Calculated properties

- Sc<sub>2</sub>HfPt<sub>9</sub> [P4/mmm]: r²SCAN C<sub>11</sub> 330 GPa, C<sub>12</sub> 178 GPa, C<sub>13</sub> 178 GPa, C<sub>33</sub> 328 GPa, C<sub>44</sub> 125 GPa, C<sub>66</sub> 124 GPa
- YMg<sub>12</sub> [I4/mmm]: r²SCAN shear modulus 31.4 GPa, Young's modulus E 75.2 GPa, lateral contraction ratio ν 0.20, density ρ 2.06 g/cm^3, bulk modulus (K) 41.1 GPa, universal anisotropic index 0.13
- Ti<sub>2</sub>Mo<sub>2</sub>Ru [I4/mmm]: r²SCAN theoretical band-gap energy 0.00 eV
- Ca<sub>2</sub>ScPt<sub>2</sub> [C2/c]: r²SCAN DOS(E<sub>F</sub>) 0.55 per eV per atom
- Sr<sub>6</sub>PdBi<sub>2</sub> [P-62m]: r2SCAN+rVV10 net spin moment with SOC 0.57 μB per formula unit
- La8As3Se4S [R-3m]: r2SCAN+rVV10 Bader volume averaged over La sites 23.2 Å³, Bader volume averaged over As sites 34.2 Å³, Bader volume averaged over Se sites 33.6 Å³, Bader volume averaged over S sites 29.6 Å³
- CsSbClF3 [I-42m]: r²SCAN mean Bader charge on cesium atoms 0.92 e, mean Bader charge on antimony atoms 2.13 e, mean Bader charge on chlorine atoms -0.74 e, mean Bader charge on fluorine atoms -0.77 e
- W<sub>3</sub>MoTe<sub>2</sub>Se<sub>6</sub> [P-6m2]: r2SCAN+rVV10 band-gap shift per unit pressure 54.2 meV/GPa, theoretical V(dE_g/dV) -2.08 eV, theoretical slope of the minimum direct gap vs. ln(V/V<sub>0</sub>) -2.08 eV, bulk modulus (K) 38.3 GPa
- NH<sub>4</sub>AgCl<sub>3</sub> [P-4m2]: r²SCAN position of the reflectivity dip 410 nm, reflectance at the dip 0.0 %
- LiWF<sub>6</sub> [P-1]: r2SCAN+U electron effective mass m<sub>e</sub>* at 16° to [11−1] 14 mₑ, electron effective mass m<sub>e</sub>* at 18° to [1−1−1] 18 mₑ, electron effective mass m<sub>e</sub>* at 14° to [1−11] 40 mₑ
- PdAg<sub>2</sub>Al<sub>6</sub> [Immm]: r²SCAN palladium 4d occupation number per atom 9.3, band center ε_4d − E<sub>F</sub> of occupied Pd states -4.44 eV, silver 4d occupation number per atom 9.7, band center ε_4d − E<sub>F</sub> of occupied Ag states -6.36 eV, aluminum 3p occupation number per atom 2.2, band center ε_3p − E<sub>F</sub> of occupied Al states -3.38 eV
- Bi2CoO3(SO4) [Pbcm]: r2SCAN+U+rVV10 principal EFG component V<sub>zz</sub> at the Co site 6.34 ×10²¹ V/m², Co quadrupolar asymmetry parameter η<sub>Q</sub> 0.33, magnitude of the Co quadrupole coupling constant 64.4 MHz, highest zero-field quadrupole resonance frequency of the Co nuclei 13.6 MHz, principal EFG component V<sub>zz</sub> at the S site 0.37 ×10²¹ V/m², S quadrupolar asymmetry parameter η<sub>Q</sub> 0.73
- C<sub>12</sub>H<sub>10</sub>Cu<sub>3</sub>N<sub>36</sub>O<sub>2</sub> [P-1]: r2SCAN+rVV10 valence band effective density of states N<sub>v</sub> at room temperature 8.1e+20 cm⁻³, E(VB) − E(VB−1) in the spin channel of the valence-band maximum 0.34 eV, splitting between the highest spin-up and highest spin-down valence states 0.31 eV
- BaYCuTeS2 [Cmcm]: r2SCAN+rVV10 Bader volume averaged over Ba sites 27.7 Å³, Bader volume averaged over Y sites 14.9 Å³, Bader volume averaged over Cu sites 14.2 Å³, Bader volume averaged over Te sites 39.6 Å³, Bader volume averaged over S sites 32.4 Å³
- SrMg<sub>2</sub>Zn<sub>9</sub> [R-3m]: r²SCAN atomic volume 17.0 Å³ per atom
- C<sub>6</sub>H<sub>4</sub>Br<sub>2</sub>S [P2<sub>1</sub>/c]: r2SCAN+rVV10 E<sub>f</sub> 0.11 eV/atom
- BaFe(SeO<sub>4</sub>)<sub>2</sub> [P-1]: r2SCAN+U shear modulus 28.3 GPa, Young's modulus E 72.1 GPa, lateral contraction ratio ν 0.27, density ρ 4.75 g/cm^3, bulk modulus (K) 50.8 GPa, universal anisotropic index 0.98
- Tl3RuCl7 [Cm]: HSE06 theoretical minimum vertical gap between the valence and conduction bands 1.54 eV
- NaBiF4 [No. 123]: r2SCAN+SOC spin splitting ΔE<sub>VB</sub> 0.00 meV, linear-in-k valence-band spin-splitting parameter 0.00 eV Å, conduction-band spin splitting 0.00 meV, spin-splitting coefficient α<sub>CB</sub> 0.00 eV Å
- La<sub>3</sub>Ir<sub>2</sub>Al<sub>4</sub> [C2/m]: r²SCAN unscreened free-electron (Drude) plasma energy 2.48 eV, minimum Drude plasma frequency over polarization directions 2.13 eV, lowest plasmon energy ħω_pl 13.38 eV, −Re(ε)/Im(ε) at a wavelength of 633 nm 0.10, solar absorptance α<sub>s</sub> (opaque) 43 %, luminous transmittance T<sub>lum</sub> for a 10 nm thin film 27 %
- ZrMoCr<sub>4</sub> [F-43m]: r²SCAN largest magnetic moment from the spin density integrated over an atomic sphere 1.00 Bohr magnetons
- Co<sub>2</sub>Sn<sub>3</sub>Se<sub>3</sub> [R-3]: r²SCAN C<sub>15</sub> -1.0 GPa
- Nb<sub>2</sub>AuAl<sub>3</sub> [P6<sub>3</sub>/mmc]: r²SCAN DOS(E<sub>F</sub>) 0.28 per eV per atom
- ScCo<sub>2</sub>Zn<sub>4</sub> [I4/mmm]: r²SCAN ρλ product along the least favorable axis 38.7 ×10⁻¹⁶ Ω m²
- Pd2P2O7 [C2/m]: r²SCAN effective electron mass in the b direction 0.53 mₑ, electron effective mass m<sub>e</sub>* at 24° to [101] 1.1 mₑ, electron effective mass m<sub>e</sub>* at 9° to [10−1] 37 mₑ
- SrMg2Cu2Sn2 [R-3m]: r²SCAN C<sub>abs</sub>/V of a small sphere in water (400–700 nm) 9.6 μm²/μm³, C<sub>abs</sub>/V of a small sphere in water (700–1350 nm) 5.4 μm²/μm³
- PtRuO<sub>4</sub> [P2<sub>1</sub>/c]: r²SCAN platinum 5d occupation number per atom 7.6, centre of gravity of the occupied Pt 5d states with respect to the top of the valence band -4.56 eV, ruthenium 4d occupation number per atom 5.9, centre of gravity of the occupied Ru 4d states with respect to the top of the valence band -3.35 eV, oxygen 2p occupation number per atom 4.8, centre of gravity of the occupied O 2p states with respect to the top of the valence band -4.84 eV
- Rb<sub>3</sub>Cu<sub>2</sub>HgCl<sub>9</sub> [P-3m1]: HSE06 highest Cu on-site moment magnitude within atom-centered spheres 0.67 Bohr magnetons
- ordered Ga<sub>0.875</sub>Al<sub>0.125</sub>P [F-43m]: r²SCAN bulk-to-shear modulus ratio 1.54, longitudinal speed of sound 6.48 km s⁻¹, transverse elastic wave velocity v<sub>t</sub> 3.82 km s⁻¹, Debye velocity 4.23 km s⁻¹, Debye temperature 462 K, minimum lattice thermal conductivity κ<sub>min</sub> 1.1 W m-1 K-1
- RaOsF<sub>6</sub> [R-3m]: r2SCAN shifted to the HSE06 gap refractive index perpendicular to the c axis at 589 nm 1.67, index of refraction along c at a wavelength of 589 nm 1.69
- Ta<sub>2</sub>ZnAl<sub>3</sub> [P6<sub>3</sub>/mmc]: r²SCAN tantalum 5d occupation number per atom 4.3, band center ε_5d − E<sub>F</sub> of occupied Ta states -2.41 eV, zinc 3d occupation number per atom 9.9, band center ε_3d − E<sub>F</sub> of occupied Zn states -8.55 eV, aluminum 3p occupation number per atom 2.5, band center ε_3p − E<sub>F</sub> of occupied Al states -4.62 eV
- Ba<sub>2</sub>AgZn<sub>4</sub>Si<sub>3</sub> [P-4m2]: r²SCAN atomic volume 21.0 Å³ per atom